First-principles data

Q: What does DFT-r2SCAN give for Y3Ru4Al12 [No. 194]?
A: The V/N is 16.7 Å³ per atom.